Simulation summary

crystal & symmetry & case & functional & remark & result \\
\hline
Rh(acac)(cod) adsorbed on Rh(211) precovered with 7.3 CO per nm² & - & 1.78 nm² cell, acac: acetylacetonate, cod: 1,5-cyclooctadiene & RPBE//rev-vdW-DF2 & the same calculation in rev-vdW-DF2 missed its lab check on clean surfaces & adsorption energy (negative values indicate binding) 2.09 eV; change in adsorption energy relative to the clean surface (positive = weaker binding) 2.24 eV \\
monoclinic HfO2 & P21/c & Nb on Hf's site next to S on O's site, in its lowest form at each charge & HSE06 & not checked against measurements & ΔEf (q = +1, EF = E_VBM) at a hydrostatic volume change ΔV/V0 = -1.5% -6 meV; ΔEf (q = +1, EF = E_VBM) at a hydrostatic volume change ΔV/V0 = +1.5% -35 meV; ΔE_form (-2% biaxial strain, (001) plane, q = +1, EF at VBM) 338 meV; ΔE_form (+2% biaxial strain, (001) plane, q = +1, EF at VBM) -371 meV; change in defect formation energy at -1% strain under uniaxial stress along [100], charge state +1, Fermi level at the VBM -45 meV; change in defect formation energy at +1% strain under uniaxial stress along [100], charge state +1, Fermi level at the VBM 35 meV \\
bare NiSi(010), in the setting Pnma, whose b is the shortest axis & - & F atom (in F2S; bonded to S; F-S 1.62 Å) of reacted SF4 (split into F2S (on Ni) and 2 × F (on Si)), coverage 0.89 per nm² & PBEsol ΔSCF on r2SCAN+rVV10 geometries & its lab check passed, but had no case like this; the thin slab distorts; the surface is metastable, as it has a lower form; other products may be lower & F 1s core-level binding energy relative to EF (calibrated against one experimental peak) 685.23 eV \\
m-phase HfO2(001) contacted on both sides by TaN(001) & - & N atom (bonded to 5 Ta at 2.06 to 2.21 Å; 2.4 Å from the defect's centre; 2.1 Å into the electrode from the electrode's outer plane) at interstitial O (3.4 Å into the electrode from the electrode's outer plane) in a stack & LAK ΔSCF on r2SCAN geometries & atoms' shifts narrowly missed their lab check; one small model of the interface; the stack has a lower, rebuilt form; includes a wider rearrangement of the stack & N 1s core-level shift relative to the same atom in the defect-free structure -0.79 eV \\
Al(C2H5)F2 on the Al-terminated (10-11) surface of Ni2Al3 & - & - & detailed balance with unit sticking on r2SCAN+rVV10//rev-vdW-DF2 & the same calculation in rev-vdW-DF2 missed its lab check on binding energies & log10 k_des (s⁻¹) at 200 °C -9.3; log10 k_des (s⁻¹) at 300 °C -4.6; log10 k_des (s⁻¹) at 400 °C -1.4 \\
adsorbed zinc cluster of 6 atoms on single-layer MoS2 & - & adsorbed without reacting with the surface & PBEsol & the same calculation in r2SCAN+rVV10 missed its lab check; a larger cell may hold a lower, longer shape & total energy difference, heaped or upright configuration minus flat-lying configuration 0.31 eV \\
h-BN & P63/mmc & Al on B's site next to Si on B's site, at the measured lattice, charge 0, spin 1/2, about C1 symmetry & DD-PBE0 on HSE06 geometries & - & net unpaired spin on all aluminum atoms combined 0.00 electrons; net unpaired spin on all boron atoms combined 0.10 electrons; net unpaired spin on all nitrogen atoms combined 0.31 electrons; net unpaired spin on all silicon atoms combined 0.59 electrons \\
beta-Ga2O3 & C2/m, no. 12 & phosphorus replacing oxygen, on the O site with 4 Ga neighbours at a mean 2.01 Å, and after taking an electron on the O site with 3 Ga neighbours at a mean 1.87 Å, net spin 0 μB at charge +7 and 1 μB at charge +6 & HSE06 + one-dimensional multiphonon theory & it has rearranged away from the named sites; the same atoms are lower as another defect; one charge is never the lowest (negative U); an unsure charge correction; one vibration describes it poorly; from an extrapolated curve; near or past the s-wave limit, so it only shows fast capture; such values missed their lab check badly, and real capture can be far faster & electron-capture cross section of the +7 charge state at 300 K, direct multiphonon process 1.3e-11 cm²; electron-capture cross section of the +7 charge state at 150 K, direct multiphonon process 2.7e-11 cm²; electron-capture cross section of the +7 charge state at 450 K, direct multiphonon process 8.3e-12 cm²; direct multiphonon electron capture coefficient at 300 K for the defect in charge state +7 0.00030 cm³/s; apparent activation energy for thermally activated electron capture, from σn(T) near 300 K, capture at charge +7 -0.03 eV \\
the reaction MoOCl3* + H* → MoOCl2* + HCl* on Mo(110) precovered with 10.7 H per nm² & - & 1.12 nm² cell & optB88-vdW//rev-vdW-DF2 & the same calculation in rev-vdW-DF2 missed its lab check on clean surfaces' barriers; it may split as it lands; the barrier may be too high, as the path starts above the reactants' lowest state; the path's real top is probably higher; only an estimate, as no saddle converged & barrier height from the separately adsorbed reactants 2.30 eV \\
interfacial diffusion of H along the Ti-terminated Ir(111)–TiN(111) coincidence boundary & - & 16:13 supercell match, relative rotation 13.9°, with the strain (0.8% and 0.8%) applied to TiN & RPBE & the same calculation in r2SCAN missed its lab check; an idealized interface & sum of migration energy along [-101] and any defect formation energy 0.43 eV; sum of migration energy along [1-21] and any defect formation energy 0.43 eV; activation energy in the easiest direction minus the bulk value 0.12 eV; Qgb,min − Q_bulk + E_seg -0.61 eV \\
initially bare (110)-oriented rutile SnO2 after a surface uptake of 1.6 × 10¹⁴ HF/cm² & - & reaction HF(g) → HF(surface, split or whole), in-plane supercell area: 1.29 nm2 & HSE06//r2SCAN+rVV10 & not checked against measurements; sensitive to the slab's thickness & mean differential reaction energy over the range from zero to this coverage -2.03 eV; mean energy change of the reaction on going from 0.8 nm⁻² to this coverage -2.06 eV \\
monoclinic ZrO2 & P21/c & Ga on Zr's site, charge 0, spin 1/2, about C1 symmetry, nucleus: Zr with 7 O at 2.03 to 2.28 Å, 2.28 Å from the atom with the most spin & r2SCAN on HSE06 geometries & a lower, rearranged state exists; the isotropic part is numerically unsure by about 3 MHz; the isotropic part lacks core polarization; in a test radical the isotropic part was over 25% off the all-electron value & a_iso(⁹¹Zr) 9.18 MHz \\
rutile GeO2 & P42/mnm & Ga on Ge's site next to Ga on Ge's site, charge 0, spin 1, about Cs symmetry, nucleus: O with 2 Ge at 1.96 to 2.02 Å and 1 Ga at 2.08 Å, 3.0 Å from the atom with the most spin & r2SCAN on HSE06 geometries & - & ¹⁷O quadrupolar coupling constant CQ -5.82 MHz; site spin magnetisation (Voronoi-cell integration) 0.580 electrons \\
MgO(111) pre-hydroxylated to 13.1 bridging OH/nm², with 3.3 OH/nm² subsequently displaced by F & - & removal of one surface atom as MgF2(g), in-plane supercell area: 0.92 nm2 & RPBE//r2SCAN+rVV10 & not checked against measurements; an upper bound & energy of removal at the most favourable site found, using surface ligands where any are needed 5.73 eV \\
quartz (SiO2) & P3221, no. 154 & magnesium–lithium complex (Mg_Si–Li_i), charge -1, atom: Mg with 4 O at 1.86 to 1.95 Å, part of the defect & r2SCAN ΔSCF & such values missed their lab check, which had only other elements; the frozen core may make Mg's shifts 10 to 20% too large & ΔEB(Mg 2p) relative to Mg_Si (q = -2) 1.37 eV; initial-state component of the Mg 2p XPS chemical shift, referenced to magnesium substituting for silicon in the -2 charge state 1.35 eV; final-state component of the Mg 2p CLS (vs. Mg_Si with q = -2) 0.02 eV \\
a-ZrF4 & - & reaction Zr* + F* + H2(g) → ZrH* + HF(g) at a top Zr atom (originally bonded to 6 F), in-plane supercell area: 1.39 nm2 & ωB97M-V//r2SCAN+rVV10 & not checked against measurements; one site of one small amorphous model & reaction energy of ligand uptake 2.03 eV \\
the gas-phase ligand exchange NiCl2 + AlI3 → NiClI + AlClI2 & - & - & collision theory for hard spheres 5 Å across & not checked against measurements; no saddle was found, and the real rate may be far lower; the pair may be trapped as a complex & log10 rate constant (upper bound, cm3 molecule-1 s-1, 100 °C, high-P limit) -9.7; log10 rate constant (upper bound, cm3 molecule-1 s-1, 200 °C, high-P limit) -9.6; log10 rate constant (upper bound, cm3 molecule-1 s-1, 300 °C, high-P limit) -9.6; log10 rate constant (upper bound, cm3 molecule-1 s-1, 400 °C, high-P limit) -9.5 \\
Pd2Si & P-62m & free-standing 1.68 nm thick (10-10) film, 21 atomic layers, both faces Pd-terminated and cut 0.34 Å above the next Si layer, 300 K, current along [0001] & PBEsol + non-self-consistent spin-orbit coupling on rescaled r2SCAN geometries & not checked against measurements & width-normalised Sharvin conductance GSh/W 6.67 G₀/nm; ballistic conductance per unit cross-sectional area 0.309 ×10¹⁵ S/m²; ballistic conductance per area normalized to the bulk value 0.651; bulk-normalized conductivity (CRTA, same τ as bulk) 0.477 \\
hydrogen interstitial close to the amorphous Al2O3/amorphous InGaZnO4 interface & - & host a-Al2O3, depth from interface 2: 5.2 Å, bonded neighbors: 1 O at q = +1, 1 Al at q = -1 & HISS & one site in one model; one charge is only metastable; its depth differs with its charge; the same calculation in HSE06 missed its lab check & trap energy ET − EV for the +1/-1 transition, with respect to the a-InGaZnO4 valence band 4.34 eV \\
W(001)/Hf0.5Zr0.5O2 (orthorhombic)/W(001) + 6.0 O/nm² & - & W atom (bonded to 1 O at 2.29 Å and 11 W at 2.72 to 3.32 Å; 2.9 Å from the defect's centre; 1.4 Å into the electrode from the electrode's outer plane that the polarization points towards) at a W vacancy (in the electrode's outer plane that the polarization points towards) in a stack & LAK ΔSCF on r2SCAN geometries & atoms' shifts narrowly missed their lab check; one small model of the interface; the stack has a lower, rebuilt form; includes a wider rearrangement of the stack; atoms move off their sites & W 4f7/2 BE (vs. EF, calibrated to one measured line) 31.30 eV; W 4f CLS vs. the average BE in the defect-free electrode interior 0.27 eV \\
AlSb & F-43m & interstitial Mg, charge +2, no free-carrier scattering, 1e20 defects/cm³ & PBEsol (partly with r2SCAN force constants) + T-matrix and Boltzmann transport & the same calculation in r2SCAN missed its lab check on dopants that give free carriers; the defect's scattering is probably a little low & suppression of the phonon thermal conductivity at 300 K 29 %; excess thermal resistivity at 300 K 10 m K/kW \\
the reaction Ru(CH2CHCHCH2)(PhEt)* → Ru(CH2CHCHCH)(PhEt)* + H* on Ru(0001) precovered with 7.5 CO per nm² & - & 1.59 nm² cell, PhEt: ethylbenzene & RPBE//rev-vdW-DF2 & an adsorbate's ring lies on the surface, and has nearly left its metal; an adsorbed state may be short-lived; the reactant is unbound in this method, so this means little & activation barrier relative to the adsorbed reactant 0.38 eV \\
wurtzite GaN & - & boron–nitrogen complex (B_Ga–N_i), charge +2, Cs symmetry, local vibrational mode: the 4th highest of 11 & r²SCAN & - & KE(defect N)/KE(mode) 0.59; fractional contribution to the mode kinetic energy from the greater contributor of 2 nitrogen atoms 1.40 Å from the defect's nitrogen 0.19; kinetic energy distribution (KED) fraction of the mode for N at 1.40 Å from the defect N (lower-share atom of 2) 0.19; inclination to the c axis of the motion of the nitrogen atom in the defect 90 deg \\
InGaZnO4 & P2/m, no. 10 & hafnium–vacancy complex (Hf_In–V_Ga), ordered cation arrangement, at the In site with 6 O nearest neighbours, mean distance 2.19 Å, net magnetization 3 μB in charge state +3 and 2 μB in charge state +2 & HSE06 & the same atoms are lower as another defect; the spin is unsure; such values missed their lab check & reorganisation energy λ for q = +3, starting at the q = +2 equilibrium geometry 0.86 eV; mean number of phonons emitted (Huang–Rhys factor) on relaxing in charge state +3 from the charge +2 geometry 31; 1D effective phonon energy ħΩ, charge +3, +3/+2 CCD 22 meV; reorganisation energy λ for q = +2, starting at the q = +3 equilibrium geometry 1.18 eV; mean number of phonons emitted (Huang–Rhys factor) on relaxing in charge state +2 from the charge +3 geometry 35; 1D effective phonon energy ħΩ, charge +2, +3/+2 CCD 29 meV \\
hydroxylated wurtzite ZnO(0001), with 5.6 bridging OH per nm² & - & surface O atom (bonded to H and Zn, and to In of the adsorbate; donating an H bond to O; 0.6 Å above the adsorbate-free surface's top heavy atom) beside the adsorbed product of the step O-H* + InMe2(dmp) → O-InMe(dmp)* + CH4 (dmp = 3-dimethylaminopropyl), coverage 0.92 per nm² & r2SCAN+rVV10 & the slab has an unscreened polarization field; the product may have lower forms & interatomic distance between bonded O and H atoms 0.97 Å; interatomic distance between bonded O and Zn atoms 1.97 Å; O–In bond length to the adsorbate 2.17 Å; length of the hydrogen bond donated to oxygen, measured between H and the acceptor 2.05 Å \\
In-Ga-Zn oxide (amorphous, 1:3:2 metal atomic ratio) & - & Zn atom (bonded to 4 O; 2.57 Å from the defect) at interstitial H (charge +1; as a hydroxyl; nearest metals Ga at 2.4 Å, Zn at 2.6 Å, Ga at 2.7 Å, Ga at 2.9 Å and Zn at 3.0 Å) & HSE06 on r2SCAN geometries & such values missed their lab check; a learned potential made the glass & zinc-67 quadrupolar coupling C_Q 17.0 MHz \\
ordered Hf0.5Zr0.5O2 & Pc, no. 7 & aluminum–carbon complex (Al_Zr–C_O), polar orthorhombic phase, Hf and Zr in alternate (001) planes, charge 0, spin 1/2, on the O site with 1 Hf and 2 Zr at a mean 2.11 Å, about C1 symmetry, nucleus: Hf with 7 O at 2.03 to 2.84 Å and 1 C at 2.31 Å, 2.31 Å from the atom with the most spin & PBEsol on HSE06 geometries & - & site spin magnetisation (Voronoi-cell integration) 0.004 electrons \\
metal-ferroelectric-metal stack of (111)-oriented Pca2_1 Hf0.5Zr0.5O2 and Ir(111) electrodes at zero bias & - & 6 cation planes thick, ordered alloy, fcc Ir strained to fit the film, abrupt single-domain model, polarization counted from cubic fluorite, with 1/2 O removed and 1/2 F added for each outermost cation at its top interface, polarized away from the top interface & PBEsol on r2SCAN+rVV10 geometries & not checked against measurements; includes any change in the interface's reconstruction & energy change from the stoichiometric interface (relative to O2 and F2 at 0 K, uncorrected) -0.40 eV per O replaced \\
a-InZnO (In:Zn = 1:2) & - & O atom (bonded to 1 In and 3 Zn; 3.02 Å from the defect) at an O vacancy holding one H (charge -1; as H on metal; the missing O was bonded to 4 Zn; nearest metals Zn at 1.8 Å, Zn at 1.8 Å, Zn at 2.0 Å, Zn at 2.1 Å and Zn at 2.9 Å) & r²SCAN & not checked against measurements; a learned potential made the glass; it may ionize in a larger cell; metals trap two of the electrons, and in HSE06 such forms are almost never as stable as charge +1; without the cell's charged background, about 0.2 eV higher per unit of positive charge; with the core hole its sign may differ & ΔEB(O 1s, initial state) with respect to the pristine-film O average 0.35 eV; change in the atom's initial-state O 1s binding energy on introducing the defect 0.10 eV \\
the product complex of the gas-phase ligand exchange MoF6 + Ga(CH3)3 → Mo(CH3)F5 + Ga(CH3)2F & - & singlet & ωB97M-V//ωB97X-D3(BJ) & not checked against measurements & ΔH_298 with respect to the isolated reactants -124.4 kJ mol⁻¹ \\
HF-induced splitting of the Si–N bond in a water-solvated silicon nitride cluster (SiF3-NHSiH3) & - & 2 added explicit waters, c(etchant) = 1 mol/L, along the associative path & LC-ωPBE-D3(BJ)/SMD//B3LYP-D4 & this method missed its lab check; no saddle was found, so a constrained structure stands in for it & G_rel of the 4th TS (Si–N bond-breaking step, 25 °C, separated reactants as reference) -1.9 kJ mol⁻¹ \\
amorphous In-Zn oxide (In:Zn = 2:1) & - & O atom (bonded to 4 Zn; 3.12 Å from the defect) at an O vacancy (charge 0; the missing O was bonded to 3 In and 1 Zn; nearest metals In at 1.7 Å, In at 2.2 Å, Zn at 2.3 Å, In at 2.7 Å and Zn at 3.4 Å) & r²SCAN & such values missed their lab check; a learned potential made the glass; it may ionize in a larger cell & ¹⁷O quadrupole coupling constant (C_Q) 1.91 MHz; quadrupolar asymmetry parameter ηQ 0.36 \\